[r²SCAN] one additional H atom incorporated in an amorphous Ti35Al15N50 matrix, mean over cells, at the highest saddle of the easiest endless path (remark: a learned potential made the glass): distance from H to the nearest host atom = 1.57 Å, coordination number of H = 2.7